Computed values

## Li₂H in P3̄m1
DFT (LDA) results
remark: without LO-TO splitting
ω_max(Γ): 763 cm⁻¹

## GaY₂BN₄ in Cm
PET-OMat-S (machine-learned potential) results
remark: without LO-TO splitting
ω_max(Γ): 1631 cm⁻¹

## cubic potassium niobate
DFT-PBE results
remark: without LO-TO splitting
ω_max(Γ): 468 cm⁻¹
measured: highest zone-centre phonon = 815 cm⁻¹ (cubic, 1180 K, LO3 mode, IR reflectance)

## Pd₂ScHg in Fm3̄m, lattice fixed to that of Pd₂AuHg
DFT (LDA) results
remark: without LO-TO splitting
ω_max(Γ): 216 cm⁻¹

## Ge3STe2 in I4/mmm
DFT (LDA) results
remark: without LO-TO splitting
ω_max(Γ): 169 cm⁻¹

## ordered Hg₀.₅Zn₀.₅S in R3m
Stillinger-Weber (force field) results
remark: without LO-TO splitting
ω_max(Γ): 450 cm⁻¹

## ordered CdS₀.₅Se₀.₅, 2D form, lattice fixed to that of Sn₂SSe
DFT-PBEsol results
remark: without LO-TO splitting
ω_max(Γ): 268 cm⁻¹

## niobium carbide in F4̄3m
DFT-PBEsol results
remark: without LO-TO splitting
ω_max(Γ): 601 cm⁻¹
measured: NbC (Fm-3m): zone-centre TO phonon = 17 THz (zone-centre optical mode, TO and LO not distinguished)